Computed values

## Ge vacancy near the interface of coherently strained Si0.5Ge0.5 on a Si(001) substrate, 0.7 Å from interface 1 on the Si0.5Ge0.5 side, at a site with 1 Ge and 3 Si nearest neighbours
HISS results
remark: one site in one model; a nearby site is lower; a lower state of another sort isn't counted; includes a wider rearrangement of the stack; the same calculation in HSE06 missed its lab check
ε(0/-1) − E_VBM, Si0.5Ge0.5: 0.51 eV
ε(-1/-2) − E_VBM, Si0.5Ge0.5: 0.79 eV

## O vacancy near the interface of SiO2 on Si-strained Si0.5Ge0.5(001), a-SiO2 side, 0.7 Å from interface 2, site with 2 Si nearest neighbors
TASK results
remark: one site in one model; one charge is only metastable; the same calculation in HSE06 missed its lab check
ε(+2/+1) − E_VBM, Si0.5Ge0.5: -0.78 eV
ε(+2/0) − E_VBM, Si0.5Ge0.5: -1.69 eV
ε(+1/0) − E_VBM, Si0.5Ge0.5: -2.60 eV

## H interstitial near the interface between HfO2/SiO2 and Si0.5Ge0.5(001) strained to Si, 0.3 Å into the Si0.5Ge0.5 from interface 1, the upper (001) face of Si0.5Ge0.5 against SiO2, bonded to 1 Ge + 1 Si at charge +1, bonded to 1 Si at charge -1
HSE06 hybrid DFT results
remark: one site in one model; a metastable level; a lower state of another sort isn't counted; this method missed its lab check
ε(+1/0) − E_VBM, Si0.5Ge0.5: 0.43 eV
distance below the Si0.5Ge0.5 CBM of the Fermi level at which charge states +1 and 0 have equal formation energy: 0.31 eV
ε(+1/0) − E_VBM, a-SiO2: 4.92 eV
energy from the +1/0 transition level up to the amorphous SiO2 CBM: 2.55 eV
ε(+1/0) − E_VBM, a-HfO2: 4.14 eV
energy from the +1/0 transition level up to the amorphous HfO2 CBM: 1.42 eV